As1 Gd1 O1 Zn1 in P4/nmm, tetragonal, (102) face, outermost layer ZnO, subsurface As, from the bulk band edges; DFT (r2SCAN); electron affinity (EA) 2.81 eV
Mg3WN4 in Pmn21, (010) surface, ending in Mg2N2 over MgWN, from the bulk band edges; DFT (r2SCAN); ionization potential 5.15 eV
Ba1 F5 Pd1 in C2/c, monoclinic, (10-2) face, outermost layer 2 F, subsurface BaPdF, from the bulk band edges; hybrid DFT (HSE06); ionization potential 7.38 eV
GaSiS3 in P-31m; r2SCAN+rVV10; area-normalized exfoliation energy 16.3 meV/Å^2; energy per atom required to isolate a layer from the bulk 51 meV atom⁻¹; exfoliation energy relative to a lower-energy bulk stacking 18.3 meV/Å^2; monolayer ionization potential 6.41 eV
As1 B2 P1 in I-42d, tetragonal, (101) face, outermost layer half a plane of B, subsurface As, from the bulk band edges; hybrid DFT (HSE06); ionization potential 5.42 eV
X2-lutetium orthosilicate, (001) face, outermost layer Lu, subsurface O, from the bulk band edges; DFT (r2SCAN); electron affinity (EA) 0.13 eV
Li₂O (lithia) in Pnma, orthorhombic, Hᵢ defect, under the most favorable growth conditions for the defect; r2SCAN with HSE06 band edges; defect formation energy at the valence band maximum (q = +1) -1.37 eV; defect formation energy at the valence band maximum (q = 0) 3.67 eV; defect formation energy at the valence band maximum (q = -1) 6.85 eV
Cu1 La1 S2 in P2₁/c, monoclinic, V(Cu) defect, under the most favorable growth conditions for the defect; r2SCAN with HSE06 band edges (remark: further charges may be stable); defect formation energy at the valence band maximum (q = -1) 0.83 eV
Ag2 S1 Se2 Sn1 in Cmc2₁, orthorhombic, F(Se) defect, under the most favorable growth conditions for the defect; r2SCAN+rVV10 with HSE06 band edges; defect formation energy at the valence band maximum (q = +1) 0.58 eV; defect formation energy at the valence band maximum (q = -1) 1.84 eV
ordered W₀.₅Mo₀.₅Se₂ in P-3m1, trigonal, (0001) face, outermost layer Se, subsurface Mo, Se, Se and W; r2SCAN+rVV10; work of cleavage 24.8 meV/Å^2; mean tensile surface stress (τ11 + τ22)/2 0.0 N/m
RbVF₄·2H₂O in C2/c, monoclinic, (11-1) face, outermost layer Rb, subsurface H; r2SCAN+U; surface energy 0.29 J/m^2
F2 La2 O1 Se1 in R-3m, rhombohedral, V(O) defect; DD-RSH-CAM (remark: further charges may be stable); trap level Et − Ev (2+/1+) 2.52 eV; trap depth Ec − Et (2+/1+) 1.99 eV; trap level Et − Ev (1+/1-) 3.59 eV; trap depth Ec − Et (1+/1-) 0.92 eV; trap level Et − Ev (1-/2-) 4.12 eV; trap depth Ec − Et (1-/2-) 0.39 eV
Cd1 Cs2 Se8 Sn3 in P2₁2₁2₁, orthorhombic, Pr(Cd) defect, under the most favorable growth conditions for the defect; r2SCAN+rVV10 with HSE06 band edges (remark: further charges may be stable); defect formation energy at the valence band maximum (q = +1) 0.14 eV; defect formation energy at the valence band maximum (q = 0) 1.94 eV; defect formation energy at the valence band maximum (q = -1) 3.69 eV
FeSbO2F2 in C2/c, Fe and Sb on each other's sites, charge: 0; r2SCAN+U; antisite pair formation energy (nearby sites) 2.48 eV
BaNb₂O₆ (barium metaniobate) in Pmma, orthorhombic, (001) face, outermost layer 2 O, subsurface Nb₂O₂; DFT (r2SCAN); energy of filled surface states above the top of the valence band 0.55 eV; mean tensile surface stress (τ11 + τ22)/2 2.8 N/m
wurtzite GaN in P63mc, Mg on Ga's site; DD-RSH-CAM; emission bandwidth at 300 K for electron capture by a center of charge 0 0.48 eV
cubic diamond (carbon), Naᵢ defect; r2SCAN with HSE06 band edges (remark: further charges may be stable); PL band width W(300 K) for hole capture by the 0 state 0.69 eV
Sr(HSeO₃)₂ (strontium hydrogen selenite) in P-1, triclinic; r2SCAN+rVV10; area-normalized exfoliation energy 34.3 meV/Å^2; energy per atom required to isolate a layer from the bulk 64 meV atom⁻¹; monolayer ionization potential 5.68 eV; monolayer electron affinity χ 0.77 eV; layer thickness between outermost atomic planes 8.25 Å
BeO (beryllia) in P6₃mc, hexagonal, Ge diffusing interstitially, wurtzite, neutral; hybrid DFT (HSE06); migration energy in the (0 0 1) plane 0.87 eV
Li₈PbO₆ (octalithium plumbate) in R-3, rhombohedral, Hᵢ defect, under the most favorable growth conditions for the defect; r2SCAN with HSE06 band edges (remark: further charges may be stable); defect formation energy at the valence band maximum (q = +1) -1.41 eV; defect formation energy at the valence band maximum (q = -1) 5.53 eV
ordered ZnSe₀.₂S₀.₈ in I-4m2, tetragonal, V(Se) defect; r2SCAN with HSE06 band edges; number of unpaired electrons in the +2 charge state 0.00; number of unpaired electrons in the 0 charge state 0.00; number of unpaired electrons in the -1 charge state 1; number of unpaired electrons in the -2 charge state 0.00
Al4SnSe7 in Pc, Al on Sn's site; hybrid DFT (HSE06); trap level Et − Ev (1+/0) 1.95 eV; trap depth Ec − Et (1+/0) 1.26 eV; trap level Et − Ev (0/1-) 2.13 eV; trap depth Ec − Et (0/1-) 1.08 eV
ZrNBr in R-3m, interstitial Br; r2SCAN+rVV10 with HSE06 band edges; 0–0 transition energy for hole capture starting from charge state -1 1.47 eV; E_rel (h⁺ capture at q = -1) 0.38 eV; average phonon energy for hole capture in charge state -1 21 meV; Huang–Rhys factor (lower bound) for hole capture in the -1 charge state 17.8; classical barrier for nonradiative hole capture in charge state -1 0.78 eV; Eem (radiative h⁺ capture, initial charge -1) 1.09 eV
Ta0.5Ti0.5B2 in P6/mmm, random alloy; DFT (r2SCAN); ΔEf -0.93 eV atom⁻¹